[HSE12s] Ca3Pt2Rh2Ge4 (calcium platinum rhodium germanide) [Immm], point defect v_{Ca}^0 (12-fold site), 33-atom cell: density of states within about 0.4 eV of the Fermi energy = 0.324 states/eV per atom